Calculated properties

La3Co2Zn9 (space group Immm) by r2SCAN → average Bader volume of La 22.3 Å³, average Bader volume of Co 16.6 Å³, average Bader volume of Zn 18.0 Å³
Na2UHfSe4 (space group P2/m) by r2SCAN → ΔHf -1.50 eV per atom
K2N2Se (space group C2/c) by r²SCAN+rVV10 → average Bader volume of K 21.1 Å³, average Bader volume of N 15.4 Å³, average Bader volume of Se 44.6 Å³
CsKAuP (space group P2_1/m) by r²SCAN+rVV10 → ΔHf -0.57 eV per atom
Y12Cu5Bi (space group Immm) by r2SCAN → average Bader charge of Y 1.07 e, average Bader charge of Cu -2.14 e, average Bader charge of Bi -2.09 e
MnAl2Cl8 (space group C2/c) by HSE06 → computed minimum vertical gap between the valence and conduction bands 5.64 eV
CsTlSbF5 (space group Cmcm) by r2SCAN → cesium electric field gradient (Vzz) -3.26 ×10²¹ V/m², η of the EFG at Cs 0.67, absolute value of eQV_zz/h at the cesium nucleus 0.270 MHz, Cs NQR frequency ν_NQR (highest line) 0.055 MHz, thallium electric field gradient (Vzz) 1.69 ×10²¹ V/m², η of the EFG at Tl 0.11
Mn2P3O10 (space group P2_1/m) by r²SCAN+U → distance to the convex hull 30 meV per atom, theoretical density 3.38 g/cm³
RuBiSb (space group P2_1/c) by r2SCAN → bulk modulus B 113 GPa
DyPS4 (space group I41/acd) by r2SCAN → average Bader volume of Dy 16.1 Å³, average Bader volume of P 9.8 Å³, average Bader volume of S 27.7 Å³
Sc4Pd2Cu3 (space group C2/m) by r2SCAN → L* 71, a* value 9, CIELAB b* (+ yellow, − blue) 6, C* value in CIELAB color space 11
TlAcCl (space group R-3m) by r²SCAN+rVV10 → effective mass of electrons 0.24 mₑ